Computed values

crystal; functional; remark; result
gas-phase reaction WBr6 + SiH4 → WHBr5 + SiH3Br; r2SCAN-D4//PBE0-D3(BJ); not checked against measurements; 298 K reaction enthalpy 0.1 kJ mol⁻¹
gas-phase reaction Sc(OEt)3 + NH3 → Sc(NH2)(OEt)2 + EtOH; CCSD(T)//PBE0-D3(BJ); not checked against measurements; 298 K reaction enthalpy 76.9 kJ mol⁻¹
gas-phase reaction RuI3 + H2 → RuHI2 + HI; ωB97M(2)//PBE0-D3(BJ); not checked against measurements; 298 K reaction enthalpy 73.8 kJ mol⁻¹
gas-phase reaction AsH2(SH) → AsH + H2S; r2SCAN-D4//PBE0-D3(BJ); not checked against measurements; 298 K reaction enthalpy 166.4 kJ mol⁻¹
gas-phase oxidative addition of SiH4 to Mo(C6H6)(CO)2 to form MoH(C6H6)(SiH3)(CO)2; PW6B95-D3(BJ)//ωB97X-D3(BJ); "the same calculation in ωB97M-V missed its lab check on transition metals' reaction enthalpies; the bond is only partly broken in the product"; ΔHr(T = 298 K) -125.8 kJ mol⁻¹
gas-phase reaction WOBr4 + SiH4 → W(O)HBr3 + SiH3Br; CCSD(T)//PBE0-D3(BJ); not checked against measurements; 298 K reaction enthalpy -11.6 kJ mol⁻¹
gas-phase reaction SnMe4 + HF → SnMe3F + CH4; ωB97M(2)//PBE0-D3(BJ); not checked against measurements; 298 K reaction enthalpy -101.0 kJ mol⁻¹
gas-phase reaction CH3C(CH2)CH3 → CH3C(CH2)CH2 + H; ωB97M-V//PBE0-D3(BJ); -; ΔHr(T = 298 K) 371.6 kJ mol⁻¹